First-principles data

Calculations on ZrMoS4 in P-6m2 with r2SCAN+rVV10 yield a formation energy of -1.27 eV/atom.

With RPBE, we obtain for SnWO5 in Pm (remark: doubtful: it includes the strain energy of another functional's geometry) a formation energy of -1.61 eV/atom.

Calculations on HfTi3Si4 in Pm with PBE yield a formation energy of -0.77 eV/atom.

With BLYP, we obtain for TiWO5 in Amm2 a formation energy of -2.65 eV/atom.

With PBE, we obtain for WAs2 in I4/mmm a formation energy of 0.22 eV/atom.

With LDA, we obtain for TiSn3S7Se in P3m1 (remark: doubtful: it includes the strain energy of another functional's geometry) a formation energy of -0.70 eV/atom.

With rVV10, we obtain for NbTa in Pm-3m a formation energy of 0.00 eV/atom.

Calculations on Mo3C2 in P63/mmc with LDA (remark: doubtful: it includes the strain energy of another functional's geometry) yield a formation energy of 0.12 eV/atom. In experiments on Mo3C2 (phase not stated), the formation enthalpy is -64 kJ/mol.

With PET-OMAD-S (machine-learned potential), we obtain for Ta6VC7 in Immm a formation energy of -0.65 eV/atom.

Calculations on Ta2TiVC4 in P2/m with rev-vdW-DF2 (remark: doubtful: it includes the strain energy of another functional's geometry) yield a formation energy of -0.71 eV/atom.

With PBEsol, we obtain for BaPbZr2O6 in P4/mmm (remark: doubtful) a formation energy of -2.94 eV/atom.

Calculations on TaP in P-6m2 with PBE yield a formation energy of -0.96 eV/atom.